First-principles data

Formula & Space group & Method & Formation energy [eV atom⁻¹] \\
\hline
V2Mn6Ru16CuAl6Si & Fm-3m, No. 225 & r2SCAN & -0.48 \\